r²SCAN+rVV10 shifted to the HSE06 gap run on C5H12ClN (P2_1/c, monoclinic) finished: onset of direct absorption at 1 per μm = 5.93 eV, calculated onset above band gap = 0.00 eV, onset of direct absorption at 10 per μm = 5.95 eV, direct absorption at 589 nm = 0.00 per μm, efficiency of an ideal solar cell 0.5 μm thick by direct absorption = 0.0 %
r²SCAN run on TaCo2B (P2_1/c, monoclinic) finished: shear modulus = 166 GPa, Young's modulus = 413 GPa, Poisson ratio = 0.24, density = 12 g/cm³, hydrostatic bulk modulus = 266 GPa, universal anisotropy index = 0.15
r²SCAN run on Cu6Zn8Al (R-3, rhombohedral) finished: mean Bader charge (Cu) = -0.51 e, mean Bader charge (Zn) = 0.19 e, mean Bader charge (Al) = 1.56 e
r²SCAN run on SrAl3Ge3 (R-3) finished: resistivity times mean free path along worst axis = 67.6 ×10⁻¹⁶ Ω m²
r²SCAN+rVV10 run on TlPbSbBr6 (P-31c, trigonal) finished: electrons per atom (filled shells, Tl 6s) = 2.0, band centre from the valence band top (filled shells, Tl 6s) = -3.95 eV, electrons per atom (filled shells, Tl 6p) = 0.8, electrons per atom (filled shells, Pb 6s) = 2.0, band centre from the valence band top (filled shells, Pb 6s) = -6.99 eV, electrons per atom (filled shells, Pb 6p) = 1.4
r²SCAN run on ZrRhGe (Pnma, orthorhombic) finished: electrons per atom (filled shells, Ge 4p) = 3.0, band centre from the Fermi level (filled shells, Ge 4p) = -3.50 eV
r²SCAN run on elpasolite K2NaLuF6 finished: energy above hull = 30 meV/atom, cohesive energy = 4.79 eV/atom, density = 4.01 g/cm³
r²SCAN+U run on Sr3YCrO6 (R-3c, rhombohedral) finished: electron density of states mass = 4.4 m_e, effective density of conduction states at 300 K = 2.3e+20 per cm³, distance to the next conduction band of its spin = 0.17 eV, hole mass = 12 m_e, hole density of states mass = 15 m_e, effective density of valence states at 300 K = 1.5e+21 per cm³